We ran RPBE on W self-diffusion along the coincidence interface of W(110) with Al-terminated α-Al2O3(0001) (matched at 11:4 surface cells, rotated by 7.1°, Al2O3 strained by 3% and -3.4%) (remark: the same calculation in r2SCAN missed its lab check; an idealized interface; the cell's two interfaces act on each other across the thin layer) and found that its tungsten vacancy migration barrier in the [-111] direction is 2.70 eV and its tungsten vacancy migration barrier in the [1-12] direction is 2.70 eV.